crystal	symmetry	system	method	energy relative to the unstrained cell [meV/atom]	uniaxial stress, positive in tension [GPa]
RhTe2	Pnnm	[010] axis strained uniaxially by +1%	PBE	0.852	1.109
In4GaAl2P7	R3m	-1.5% uniaxial strain along [11-20]	SevenNet-0+D3(BJ) (machine-learned potential)	1.241	-1.135